Computed values

Crystal, Symmetry, Case, Functional, Result
monoclinic Sc5YN6, C2/m, at T = 600 K, DFT (r2SCAN), 100 × F_cubic/F_harmonic at classical thermal displacements 15; 4ph percentage of the scattering rate of heat-carrying modes 10
BaCu2Si2O7, Pnma, at 600 K, DFT (r2SCAN), 100 × F_cubic/F_harmonic at classical thermal displacements 21; 4ph percentage of the scattering rate of heat-carrying modes 17; percentage of lattice thermal conductivity from wave-like tunnelling 32
tetragonal ordered SrTe0.8Se0.2, I4/mmm, at T = 600 K, r2SCAN+rVV10, 100 × F_cubic/F_harmonic at classical thermal displacements 25; 4ph percentage of the scattering rate of heat-carrying modes 24; percentage of lattice thermal conductivity from wave-like tunnelling 10
tetragonal Bi2YbO4I, P4/mmm, at T = 300 K, DFT (r2SCAN), 100 × F_cubic/F_harmonic at classical thermal displacements 15; 4ph percentage of the scattering rate of heat-carrying modes 11; percentage of lattice thermal conductivity from wave-like tunnelling 4